Computed values

When MgMnO3 (R-3) is calculated with r2SCAN meta-GGA, the D_calc is 4.39 g/cc, the decomposition energy (negative if stable) is -6 meV per atom and the cohesive energy (E_coh) is 5.15 eV per atom.